DFT results

hybrid DFT (HSE06) run on Cu₃TaSe₃S (space group R3m) finished: volume = 23.2 Å³ per atom